First-principles data

Compound  Symmetry  Case  Functional  Remark  Result
ZB GaN containing 50% gadolinium (cation basis)  -  relaxed lattice parameters and positions (zero stress), one Ga24Gd24N48 SQS, no configurational averaging  r²SCAN+rVV10  not checked against measurements  a-axis lattice parameter 4.892 Å
TaN  P-6m2  free-standing (11-20) slab, 1.17 nm thick,, 8-layer slab  DFT-r2SCAN  this method missed its lab check on elements' work functions; magnetic here, unlike the bulk, perhaps spuriously  work function 4.25 eV
L12 MgAg3  -  orientation-averaged, single crystal, diffuse surface scattering (p = 0)  PBEsol + a Boltzmann size-effect model  not checked against measurements; its bulk resistivity comes from a calculation that missed its lab check  295 K resistivity of a 5 nm-thick film 10.4 μΩ-cm; 295 K resistivity of a 10 nm-thick film 6.94 μΩ-cm; 295 K resistivity of a 20 nm-thick film 5.02 μΩ-cm; 295 K resistivity of a 50 nm-thick film 3.75 μΩ-cm
Mn-doped polar orthorhombic ZrO2 (Pca2₁) with Mn on 9.38% of cation sites and charge-compensating vacancies on 4.69% of O sites  -  no applied stress, one quasirandom Zr29Mn3O61 supercell, single-domain homogeneous reversal by way of the T phase (P4_2/nmc)  DFT (LDA)  the same calculation in r2SCAN+rVV10 missed its lab check; a more distorted form of the stress-free polar phase is lower; probably an upper bound; an electronic state is unsure; the tetragonal structure is no minimum here, so the path may pass by others; real films switch at far lower fields  forward-switching intrinsic E_c, from the steepest gradient of the energy–polarization path 7.0 MV/cm; intrinsic coercive field from the maximum slope of the switching path, backward 6.3 MV/cm
reaction Ni(EtCp)2* → Ni(cyclo[C(CHCH3)CHCHCHCH])(EtCp)* + H* on Al/Ni-terminated NiAl(110)  -  -  harmonic transition-state theory on rev-vdW-DF2  this method missed its lab check on barriers  200 °C forward rate constant, log10(k/s⁻¹) 4.8; 300 °C forward rate constant, log10(k/s⁻¹) 6.1; 400 °C forward rate constant, log10(k/s⁻¹) 7.0; log10(k_rev/s⁻¹) at 300 °C, per site at unit coverages 3.1; log10 γ at 300 °C, γ = reaction probability per gas-surface collision -4.2
clean Ru(0001) surface  -  Ti atom (bonded to 4 Br, and to 4 Ru of the surface) of intact adsorbed TiBr4, adsorbate coverage of 0.99 per nm²  PBEsol ΔSCF on r²SCAN+rVV10 geometries  its lab check passed, but had no case like this; partly dissociated, with a bond stretched by over 18%; its calibration, in a metal, may not carry over; less sure for a transition metal in a compound  titanium 2p3/2 electron binding energy below the Fermi level after calibration against a single experimental peak 454.39 eV
gas-phase dissociation Mo(NtBu)2(OH)2⁺ → Mo(NtBu)2(OH)⁺ + OH  -  -  ωB97M-V//ωB97X-D3(BJ)  not checked against measurements  ΔE of dissociation at 0 K 3.76 eV
gaseous GaMe2(NHMe)  -  name: dimethyl(methylamido)gallium  binary-encounter-Bethe (BEB) theory on Hartree-Fock orbitals with an ωB97M-V threshold  not checked against measurements  total EI cross section (70 eV) 14.3 Å²; total EI cross section (100 eV) 13.9 Å²; total EI cross section (200 eV) 11.2 Å²; total EI cross section (500 eV) 6.77 Å²; total EI cross section (1000 eV) 4.19 Å²
monoclinic HfO2 (space group P21/c) with 75% Zr on the cation sublattice, the dopants stacked plane by plane in adjacent cation planes perpendicular to the c axis of the polar phase  -  Zr24Hf8O64 supercell, cell shape and volume relaxed to zero stress  DFT-PBEsol  not checked against measurements  ΔE relative to the polar Pca2_1 phase -54.4 meV per formula unit
Al2O3 on (0001) GaN  -  O atom (bonded to 3 Al at 1.68 to 1.98 Å; 2.6 Å from the defect's centre; 2.9 Å into the amorphous Al2O3 from the interface at the Ga face (0001) of GaN) at an O vacancy (charge +2; 4.8 Å into the amorphous Al2O3 from the interface at the Ga face (0001) of GaN) in a stack  PBEsol ΔSCF on HSE06 geometries  atoms' shifts narrowly missed their lab check; one small model of the interface; the glass has partly ordered; includes a wider rearrangement of the stack; not converged with the cell's size  XPS binding-energy shift of O 1s from the same atom's defect-free value 1.21 eV; initial-state term of ΔE_B(O 1s) relative to the same atom in the defect-free model 1.29 eV
AlH2(CH2CHCH2) adsorbed on Al/Co-terminated CoAl(110)  -  -  detailed balance with unit sticking on rev-vdW-DF2  this method missed its lab check on binding energies; some starts fell apart, so it may be short-lived  base-10 logarithm of the desorption rate constant in s⁻¹ at 200 °C -20.9; base-10 logarithm of the desorption rate constant in s⁻¹ at 300 °C -14.4; base-10 logarithm of the desorption rate constant in s⁻¹ at 400 °C -9.9
HF adsorbed on the Ir(111)(2×2)-O surface with O in fcc hollows at 1/4 ML  -  molecular adsorbate, areal density 0.98 nm⁻²  r²SCAN+rVV10  not checked against measurements; at best metastable, as a reacted form is lower in r2SCAN+rVV10  adsorption energy, negative when adsorption is favourable -0.39 eV
gas-phase reaction Si(NMe2)4 + HF → SiF(NMe2)3 + HNMe2  -  -  PBE0-D3(BJ)  not checked against measurements; the barrier from the reactants' complex may be much higher  single-step enthalpy of the transition state relative to separated reactants at 298 K 33.3 kJ/mol; ΔS_act at 298 K, 1 bar (one step, reactants at infinite separation) -152 J/(mol K)
amorphous SiO2 with 4.1 Si-CH3 per nm²  -  Mo(CO)6 adsorbed, 1.45 nm² cell  r²SCAN+rVV10  one patch of a glass that a learned potential made; the slab may have a lower form  shortest oxygen–silicon distance, from the molecule to the surface 3.49 Å; q_Bader of the adsorbed molecule -0.02 e
glassy InGaZnO4  -  Ga atom (with a share of the trapped electrons; neighbours O at 1.85, 1.88 and 1.90 Å; nearest metal In at 2.64 Å; 1.59 Å from the defect) at an O vacancy (charge 0; the missing O was bonded to 1 In, 1 Ga and 1 Zn; nearest metals In at 1.4 Å, Ga at 1.6 Å, Zn at 2.3 Å, Zn at 2.8 Å and Zn at 3.0 Å)  DFT-r2SCAN  a learned potential made the glass  Δn_s in the atomic sphere relative to the same atom without the defect 0.07
Ca-doped polar orthorhombic Hf0.5Zr0.5O2 (Pca2₁) with Ca on 3.12% of cation sites and charge-compensating vacancies on 1.56% of O sites  -  (001)-oriented film, ε = +2% (biaxial), one Zr16Hf15CaO63 special quasirandom structure, monodomain, x1 along the long cell axis, x3 along P referenced to fluorite  DFT (LDA)  not checked against measurements  elastic constant C44 82 GPa; elastic constant C55 76 GPa; elastic constant C66 106 GPa